Simulation summary

step N2H4* + F* → NH2NH* + HF* on Mo(321) with a preadsorbed F coverage of 10.8 nm⁻², supercell area of 1.11 nm²
functional: r²SCAN+rVV10//rev-vdW-DF2
remark: the same calculation in rev-vdW-DF2 missed its lab check on clean surfaces' barriers; it binds differently on the clean surface
difference in gas-referenced transition-state energy between the covered and clean surfaces (covered − clean): 1.33 eV

reaction Rh(acac)(CO)2* → Rh(acac)(CO)* + CO* on Rh(211) precovered with 1.7 acac per nm², 1.78 nm² cell, acac: acetylacetonate
functional: r²SCAN+rVV10//rev-vdW-DF2
remark: the same calculation in rev-vdW-DF2 missed its lab check on clean surfaces' barriers; the slab's lower magnetic state isn't used; it binds differently on the clean surface
difference in gas-referenced transition-state energy between the covered and clean surfaces (covered − clean): 1.41 eV